{"formula": "W5Mo", "sg": "Cmmm", "case": "-1% uniaxial strain along [100]", "xc": "PBE", "remark": "doubtful: the k-mesh, or the interpolation on it, may be too coarse", "density of states within about 0.2 eV of the Fermi level [states/eV per atom]": 0.504}
{"formula": "yttrium monohydride", "case": "ultrathin sheet", "xc": "r2SCAN", "density of states within about 0.2 eV of the Fermi level [states/eV per atom]": 0.985}
{"formula": "CoCuAl", "sg": "P3m1", "case": "on the lattice of CoAgAl", "xc": "PBE", "density of states within about 0.2 eV of the Fermi level [states/eV per atom]": 0.800, "mean Fermi velocity [10⁵ m/s]": 2.662, "spin polarisation near the Fermi level [%]": -47.16, "largest spin moment on one atom [μB]": 1.340}
{"formula": "CdCu2O3", "sg": "P3m1", "xc": "PBE", "density of states within about 0.2 eV of the Fermi level [states/eV per atom]": 0.851, "spin polarisation near the Fermi level [%]": -28.17, "largest spin moment on one atom [μB]": 0.409}
{"formula": "ordered Ta0.25Nb0.75As0.5P0.5", "sg": "Pmm2", "case": "-1.2% uniaxial strain along [001]", "xc": "optB88-vdW", "density of states within about 0.2 eV of the Fermi level [states/eV per atom]": 0.171}
{"formula": "α-WB", "sg": "I41/amd", "case": "-2% uniaxial strain along [110]", "xc": "r2SCAN", "remark": "doubtful: the average over energy may be far from the value at the Fermi level itself, and can even change the other way", "density of states within about 0.2 eV of the Fermi level [states/eV per atom]": 0.285}
{"formula": "RhPt2Pd2Au3", "sg": "P2/m", "case": "-3% biaxial strain in the (001) plane", "xc": "TPSS", "remark": "doubtful", "density of states within about 0.2 eV of the Fermi level [states/eV per atom]": 1.200, "largest spin moment on one atom [μB]": 0.137}
{"formula": "Ni2AlAs", "sg": "Pmn21", "case": "+0.8% biaxial strain in the (001) plane", "xc": "r2SCAN", "density of states within about 0.2 eV of the Fermi level [states/eV per atom]": 0.294}
{"formula": "ZrSeTe", "case": "sheet, -1% biaxial strain in its plane", "xc": "LDA", "density of states within about 0.2 eV of the Fermi level [states/eV per atom]": 0.285, "energy relative to the unstrained cell [meV/atom]": 1.823, "mean in-plane stress, positive in tension [N/m]": -0.614}
{"formula": "Zn2AsI", "sg": "R-3m", "xc": "MS2", "density of states within about 0.2 eV of the Fermi level [states/eV per atom]": 0.227, "mean Fermi velocity [10⁵ m/s]": 7.001}
{"formula": "KLaHfNbO6", "sg": "F-43m", "case": "at 2.5 GPa", "xc": "r2SCAN", "density of states within about 0.2 eV of the Fermi level [states/eV per atom]": 0.252}
{"formula": "ordered PtNiGe0.5Si1.5", "sg": "Pm", "case": "+1% biaxial strain in the (010) plane", "xc": "LDA", "density of states within about 0.2 eV of the Fermi level [states/eV per atom]": 0.355}
{"formula": "NbZr4N5", "sg": "Immm", "xc": "PBEsol", "density of states within about 0.2 eV of the Fermi level [states/eV per atom]": 0.359}
{"formula": "ordered In0.25Ga0.75P0.75Sb0.25", "sg": "Pmm2", "case": "+2.4% uniaxial strain along [100], other dimensions held", "xc": "PBE", "density of states within about 0.2 eV of the Fermi level [states/eV per atom]": 0.014, "energy relative to the unstrained cell [meV/atom]": 4.550, "uniaxial stress, positive in tension [GPa]": 2.572}
{"formula": "TiTaNbC3", "sg": "P3m1", "xc": "r2SCAN", "density of states within about 0.2 eV of the Fermi level [states/eV per atom]": 0.313}
{"formula": "InGaAs2", "sg": "R-3m", "case": "on the lattice of InGaP2", "xc": "r2SCAN", "density of states within about 0.2 eV of the Fermi level [states/eV per atom]": 0.483, "mean Fermi velocity [10⁵ m/s]": 7.984}